With rev-vdW-DF2, we obtain for the band of the bend of OH bonded to Ga (mixed with the bend of OH bonded to two Zn; the higher in wavenumber of 2 such; one mode per cell) at the reacting site after the step O-HfCl3* + H2O → O-HfCl2(OH)* + HCl (earlier: HfCl4 binds at O-H and loses Cl as HCl) on amorphous InGaZnO4 slab bearing 6.9 OH per square nanometer of surface (lateral cell size 1.2 nm²) (remark: not checked against measurements; one small patch, and a learned potential made the glass; other bonds also changed, which the equation doesn't show; the product may have lower forms) an IR intensity per cell from the dynamic dipole normal to the surface of 0.6 km/mol.
With PBEsol on HSE06 geometries, we obtain for interstitial H (charge 0; spin moment 1 μB; 1.2 Å into the amorphous SiO2 from the interface at the Si face (0001) of 4H-SiC; nearest its centre are H at 0.0 Å, C at 1.1 Å and H at 1.8 Å) in a stack of 4H-SiC/SiO2 heterostructure formed on the polar faces (remark: atoms' shifts narrowly missed their lab check; one small model of the interface) an initial-state Si 2p XPS shift produced by the defect at a single atomic site 3.6 Å from its center of 0.01 eV and an initial-state Si 2p XPS shift produced by the defect at a single atomic site 3.7 Å from its center of 0.00 eV.
With LAK on r2SCAN geometries, we obtain for heavily titanium-doped 3C-SiC (F-43m, doping concentration 1.5×10²¹ cm⁻³, 3.12% C-site substitution) (neutral dopants in a periodic supercell, lattice constants fixed at the undoped r2SCAN values, 3m site symmetry, without SOC) (remark: not checked against measurements; the conduction band edge is ill-defined) a shift of the lowest split CBM level upon doping of -1.055 eV, a Bloch spectral weight of the lowest-lying level of the split CB edge of 8 %, an E(2nd-lowest split CBM level, doped) − E_CBM(undoped) of -0.728 eV, a CB-edge spectral weight in the 2nd-lowest split level of 19 %, a doping-induced shift of the third-lowest CBM sublevel of 0.139 eV and a w3 of the split conduction band minimum of 54 %.
With binary-encounter-Bethe (BEB) theory on G0W0 levels//ωB97X-D3(BJ), we obtain for gaseous SbClBr (name: bromochloroantimony) (remark: this method missed its lab check) a peak total electron-impact ionisation cross-section of 12.7 Å².
Calculations on migration of the S interstitial in sinoite (Si2N2O) (path: the lowest for long-range travel along one line, charge 0) with r²SCAN (remark: a rival form or path lies close; not checked against measurements) yield a ΔVm (> 0 if the migration barrier rises under compression) of 10.8 Å³, a ∂Em/∂ε_biax in the (001) plane, tensile strain positive of -233 meV/% and a dE_m/dε (uniaxial stress ∥ [100], tensile ε > 0) of -181 meV/%.
With r2SCAN-D4//ωB97X-D3(BJ), we obtain for the gas-phase ion-pair formation e⁻ + Fe(CO)3(thf) → Fe(CO)2(thf)⁻ + CO⁺ + e⁻ (thf: tetrahydrofuran) (remark: not checked against measurements; a ground state's spin is unsure) a reaction threshold energy from thermochemistry at 0 K of 15.59 eV.
Calculations on an O atom (neighbours Ga at 1.84 Å (which has 4 O), Ga at 1.89 Å (4 O), In at 2.20 Å (5 O); 2.44 Å from the defect) at an O vacancy (charge +2; the missing O was bonded to 3 Ga; nearest metals Ga at 2.1 Å, Ga at 2.6 Å, Ga at 2.7 Å, Ga at 3.1 Å and Ga at 3.4 Å) in amorphous indium-gallium oxide (1:5 In:Ga) (spectrum broadened by 1 eV, photon energies calibrated using the experimental ZnO peak) with r2SCAN with half a core hole (remark: such values missed their lab check; a learned potential made the glass; includes a lasting rearrangement of the glass) yield an O K-edge XANES onset energy at σ = 0.25 Mb of 532.59 eV, an intensity-weighted mean energy of the O K-edge absorption (528–548 eV) of 538.80 eV, a position of the 1st of 4 absorption peaks at the O K edge of 534.6 eV, an absorption peak position E_peak at the O K edge (peak 2 of 4) of 536.9 eV, an O K-edge absorption peak energy (3rd of 4 peaks) of 540.5 eV and a 4th peak energy in O K-XANES (of 4 peaks) of 546.8 eV.
Calculations on MoOCl4 + HF → Mo(OH)Cl4F (addition, gas phase) with transition-state theory with Eckart tunneling on PW6B95-D3(BJ)//ωB97X-D3(BJ) (remark: not checked against measurements; may be far slower at low pressure) yield a log10 rate constant (cm3 molecule-1 s-1, 100 °C, high-P limit) of -27.7, a log10 rate constant (cm3 molecule-1 s-1, 200 °C, high-P limit) of -24.7, a log10 rate constant (cm3 molecule-1 s-1, 300 °C, high-P limit) of -22.6 and a log10 rate constant (cm3 molecule-1 s-1, 400 °C, high-P limit) of -21.2.
Calculations on an ordered monolayer of the thiol C11H24OS (R-SH → RS* + H*, R = 11-hydroxyundecyl, H* on a surface anion) on pristine AlN(10-10) with BEEF-vdW on rev-vdW-DF2 geometries (remark: not checked against measurements; a small difference, which magnifies errors) yield a reaction energy ΔEr per molecule inserted into the monolayer (from 2.59 to 3.24 molecules/nm², negative if downhill) of -3.6 eV and a reaction energy ΔEr per molecule inserted into the monolayer (from 3.24 to 4.32 molecules/nm², negative if downhill) of -3.3 eV.
Calculations on SiH2I2 adsorbed on Si-terminated IrSi(011) (axes b < a < c) precovered with 4.4 PF3 per nm² (1.57 nm² cell) with rev-vdW-DF2 (remark: this method missed its lab check on clean surfaces) yield a chemisorption or physisorption energy (negative if bound) of -0.36 eV.
Calculations on solid Ta2(OiPr)8(OMe)2 (1 formula unit per primitive cell of the P-1 molecular crystal) with r2SCAN-D4//rev-vdW-DF2 (remark: the same calculation in rev-vdW-DF2 missed its lab check on differences between like compounds; melting and decomposition are ignored; this method overstates metal-organics' vapor pressures, on average over tenfold; a very soft mode may overstate the entropy and pressure) yield a decimal logarithm of the saturated vapour pressure in Pa at 100 °C of 1.8.
With HSE, we obtain for an O self-interstitial adjacent to Zr-site Si in m-ZrO2 (charge -1, spin 1/2, about C1 symmetry, nucleus: Zr with 7 O at 2.08 to 2.21 Å, 3.28 Å from the atom with the most spin) (remark: this charge is never the stable one; the isotropic part lacks core polarization) an axial hyperfine parameter b of ⁹¹Zr (defined by A∥ = a + 2b) of -0.73 MHz.
With HSE06 + transition-state theory with a kT/h prefactor, we obtain for a Si dangling bond (backed by three Si, a centre of the Pb family) near the interface of SiO2 on Si(001) (0.9 Å into the Si from interface 1, total charge 0, reaction: Si• + H2 → Si-H + H) (remark: one path at one site in one model; the released atom ends up bonded, not free; this method missed its lab check) a base-10 logarithm of the zero-point-corrected forward rate in s⁻¹ at 125 °C of 7.8 and a base-10 logarithm of the zero-point-corrected forward rate in s⁻¹ at 400 °C of 10.1.
With DD-r2SCAN, we obtain for a N interstitial defect adjacent to a substitutional Ge atom in Si (total spin moment of 1 μB in the 0 charge state and 0 μB in the -1 charge state, with a metastable structure in the -1 charge state) (remark: such values missed their lab check) an E_rel (q = 0, from the q = -1 geometry) of 0.23 eV, a Huang–Rhys factor in charge state 0, starting from the geometry of charge state -1 of 12, an effective harmonic phonon energy of the q = 0 potential energy curve in the 0/-1 configuration coordinate diagram of 19 meV, an E_rel (q = -1, from the q = 0 geometry) of 0.14 eV, a Huang–Rhys factor in charge state -1, starting from the geometry of charge state 0 of 8.7 and an effective harmonic phonon energy of the q = -1 potential energy curve in the 0/-1 configuration coordinate diagram of 16 meV.
With r2SCAN on HSE06 geometries, we obtain for In-site Pt in InP (charge +1, spin 1, about Cs symmetry, nucleus: P with 1 Pt at 2.35 Å and 3 In at 2.59 to 2.63 Å, 2.35 Å from the atom with the most spin, mean of 2 alike) (remark: the ground state is unsure) a ∫(ρ↑ − ρ↓) dV over the atom's Voronoi cell of 0.200 electrons.
Calculations on vanadium (V, which isn't a vacancy) on Ga's site in zinc-blende GaAs (F-43m) (charge -1, spin 3/2, about C3v symmetry, nucleus: Ga with 4 As at 2.42 to 2.46 Å, 4.15 Å from the atom with the most spin, mean of 3 alike) with PBEsol on HSE06 geometries (remark: the isotropic part lacks core polarization) yield a ⁶⁹Ga isotropic hyperfine coupling of 104 MHz and a ⁶⁹Ga anisotropic hyperfine parameter b (A∥ = a + 2b) of 0.77 MHz.
With detailed balance with unit sticking on RPBE//rev-vdW-DF2, we obtain for adsorbed CH3CHCH2 on Si-terminated Mo5Si3(110) (remark: the same calculation in rev-vdW-DF2 missed its lab check on binding energies) a lg(k_des/s⁻¹) at T = 200 °C of 11.0, a lg(k_des/s⁻¹) at T = 300 °C of 12.2 and a lg(k_des/s⁻¹) at T = 400 °C of 12.9.
With HSE, we obtain for Sn-site Pd in inverse spinel SnZn2O4 (P4122) (chemical potentials referenced to the elemental phases) (remark: a hybrid suits this metal reservoir poorly; not checked against measurements) a formation energy (EF = Eg/2) of 3.91 eV, a stable charge state q at midgap EF of 0.00 e, a formation energy in the +2 charge state with the Fermi level at the valence band maximum of 3.44 eV, a formation energy in the +1 charge state with the Fermi level at the valence band maximum of 3.63 eV, a formation energy in the 0 charge state with the Fermi level at the valence band maximum of 3.91 eV and a formation energy in the -1 charge state with the Fermi level at the valence band maximum of 6.85 eV.
With r²SCAN, we obtain for vacancy-mediated migration of Co in TiSi2 (Cmcm) (substituting for Ti, with an Ti vacancy partner, cell setting a < c < b) (remark: this method missed its lab check; an upper bound; a lower path may be missing) an activation energy of diffusion at a fixed vacancy concentration of 3.72 eV.
With HSE, we obtain for B-site vanadium in zinc-blende BAs (remark: this method missed its lab check) a highest stable charge state of 1 e and a lowest stable net charge of -1 e.
Calculations on a Cl atom (in Cl4Si2; bonded to Si; one of 2 alike) of reacted Si2Cl6 (split into Cl4Si2 (on La and O) and 2 × Cl (on La)) on pristine (0001) facet of hexagonal-phase La2O3 (coverage = 0.83/nm2) with r2SCAN+rVV10 (remark: other products may be lower) yield an internuclear distance of the chlorine-silicon bond of 2.03 Å and a vertical distance above the highest heavy atom of the adsorbate-free surface of 3.6 Å.
With r²SCAN, we obtain for a Zn atom (bonded to 5 O at 1.98 to 2.31 Å) in amorphous gallium-zinc oxide (1:5 Ga:Zn) (defect-free, melt-quenched sample 5) (remark: such values missed their lab check; a learned potential made the glass) a nuclear quadrupole coupling constant C_Q of ⁶⁷Zn of -12.5 MHz and an asymmetry parameter η of the electric field gradient tensor of 0.22.
Calculations on the reaction N-SiMe(NMe2)2* + NH3 → N-SiMe(NH2)(NMe2)* + HNMe2 (co-reactant's ligand exchange; following N-H* + SiMe(NMe2)3 → N-SiMe(NMe2)2* + HNMe2; the grafted Si is bonded to one NH of the surface) on β-Si3N4(0001) with NH2 at 6.0 × 10¹⁴ cm⁻² and NH at 6.0 × 10¹⁴ cm⁻² (periodic cell with a 1.50 nm² cross section) with transition-state theory on HSE06-D3(BJ)//r2SCAN+rVV10 with a CCSD(T) cluster correction (remark: r2SCAN+rVV10 missed its lab check on barriers) yield a lg(k/s⁻¹) for passage over the barrier from the adsorbed state at 300 °C of -4.2 and a lg(k/s⁻¹) for passage over the barrier from the adsorbed state at 400 °C of -2.0.
Calculations on the reaction Mo(C6H6)2* → Mo(cyclo[CCHCHCHCHCH])(C6H6)* + H* on Mo(321) precovered with 10.8 H per nm² (1.67 nm² cell) with rev-vdW-DF2 (remark: this method missed its lab check on clean surfaces' barriers; an adsorbate's ring lies on the surface, and has nearly left its metal) yield an energy barrier for the surface reaction from the adsorbed initial state of 0.57 eV.